First-principles data

We ran DFT-HSE06 on La on Ga's site in CuAu-ordered GaAlAs2 [P-4m2] (an ordered alloy) (remark: this charge state isn't settled) and found that its distance from the La atom to its nearest neighbour, As (charge 0) is 2.82 Å and its displacement of the La atom from the lattice site (charge 0) is 0.10 Å.
When Ge-substituted Al0.67Sc0.33N in the zinc blende structure, 18.8% of cation sites, charge-balanced by empty cation sites (6.25% of cation sites) (cell and ions relaxed to zero stress, single Al20Sc16Ge9N48 SQS cell) is calculated with r2SCAN+rVV10, the effective coordination number of Sc is 3.9, the mean bond length of Sc is 2.076 Å, the effective coordination number of Al is 3.9, the mean bond length of Al is 1.899 Å, the effective coordination number of Ge is 3.9 and the mean bond length of Ge is 1.879 Å.
When the gas-phase dissociation ZnEtBr⁻ → ZnEt⁻ + Br is calculated with ωB97M-V//ωB97X-D3(BJ) (remark: not checked against measurements), the dissociation energy at 0 K is 3.55 eV.
When a single Mn atom on unsupported pristine monolayer hexagonal BN at 4% equibiaxial tensile strain (adsorbed state, relaxed) is calculated with r2SCAN+rVV10 (remark: this method missed its lab check), the distance from the sheet's mid-plane is 3.43 Å.
When Sr-substituted m-phase ZrO2 (P21/c) with a Sr cation fraction of 3.12% and a compensating O-vacancy fraction of 1.56% (epitaxially strained to the (111) plane of the polar phase at +3% biaxial strain, in its own lowest-energy orientation, single Zr31SrO63 SQS) is calculated with DFT (LDA) (remark: not checked against measurements), the mean static permittivity (at fixed strain) is 20.9, the static permittivity normal to the film (at fixed strain, with its long axis at about 55° to the film's normal, its twofold axis at about 55° to the film's normal and the normal within its obtuse angle) is 21.2, the mean optical permittivity is 5.37, the lowest principal static permittivity (at fixed strain) is 17.4, the middle principal static permittivity (at fixed strain) is 22.0 and the highest principal static permittivity (at fixed strain) is 23.2.
When the ligand transfer F* + SiBr4 → Br* + SiFBr3, which hands Br to a top Zn atom (originally bonded to 4 F and 1 O) on F-terminated wurtzite ZnO(10-10) with 11.9 F/nm² (1.34 nm² supercell) is calculated with transition-state theory on HSE06-D3(BJ)//r2SCAN+rVV10 (remark: r2SCAN+rVV10 missed its lab check on barriers; the surface is metastable, as it has a lower form), the log10 of the rate of crossing the barrier in s⁻¹ (from the gas at 1 Torr, per free site, 150 °C) is 2.3, the log10 of the rate of crossing the barrier in s⁻¹ (from the gas at 1 Torr, per free site, 250 °C) is 2.0, the log10 of the rate of crossing the barrier in s⁻¹ (from the gas at 1 Torr, per free site, 350 °C) is 1.7, the log10 of the rate constant of crossing the barrier in s⁻¹ (from the adsorbed state, 150 °C) is 7.0, the log10 of the rate constant of crossing the barrier in s⁻¹ (from the adsorbed state, 250 °C) is 8.0 and the log10 of the rate constant of crossing the barrier in s⁻¹ (from the adsorbed state, 350 °C) is 8.7.
When the reaction Ru(tmm)(CO)3 → Ru(tmm)(CO)2* + CO (Ru(tmm)(CO)3 = tricarbonyl(trimethylenemethane)ruthenium) on amorphous Si3N4 with 4.3 × 10¹⁴ F/cm² and 4.3 × 10¹⁴ NH/cm² (surface cell area 1.16 nm²) is calculated with r2SCAN+rVV10 (remark: this method missed its lab check on barriers; its edge-sharing tetrahedra may be unusually reactive; one patch of a glass that a learned potential made; the slab has a lower form), the activation barrier (from the adsorbed state) is 1.88 eV and the transition-state energy (relative to the separated reactants) is 1.21 eV.
We ran DD-PBE0 on substitutional F on the O site in amorphous In-Ga-O (In:Ga = 1:1) (O site with bonds to Ga (1.84, 1.86 Å) and In (2.08 Å) before defect formation, εF at the CBM, μ = ½E(F2) and ½E(O2)) (remark: a learned potential made the glass; not checked against measurements; one site in one model) and found that its formation energy (charge +1) is -0.44 eV.